First-principles data

GGA-PBEsol run on In3P2Sb [Pm] finished: volume per atom = 28.2 Å³/atom